We ran DFT (PBEsol) on In on the Sn site (next to 4 S and 2 Se) in ZrSnS3Se in C2/m (1 in every 4 substituted) and found that its calculated gap between filled and empty levels is 0.000 eV.
We ran DFT (PBEsol) on Ca2CdSbBr3 in P4/mmm and found that its bulk modulus is 35 GPa.
When Ag7Zn2Ga2(010) surface in Imm2 (11.7 Å thin film) is calculated with hybrid DFT (HSE06) (remark: doubtful), the work function is 4.2 eV.
We ran hybrid DFT (HSE06) on substitutional In (12-fold site) in W (tungsten) in Pm-3n (1 in every 32 substituted) and found that its substitution energy is 2.1 eV.